Simulation summary

With r²SCAN, we obtain for Sr on Hf's site next to Y on Hf's site in monoclinic HfO2 (P21/c) (remark: the host may rearrange around Sr_Hf–Y_Hf(-1)) a metastable transition level above valence band (-1/-2) of 1.07 eV.
With r²SCAN, we obtain for a lithium atom occupying a zinc lattice site neighboring a nitrogen atom occupying an oxygen lattice site in monoclinic InGaZnO4 (P2/m) (ordered mixed crystal) a metastable transition level above valence band (+3/+2) of 0.43 eV, a metastable transition level above valence band (+2/+1) of 0.12 eV, a metastable transition level above valence band (+1/0) of 0.15 eV and a metastable transition level above valence band (0/-1) of 0.27 eV.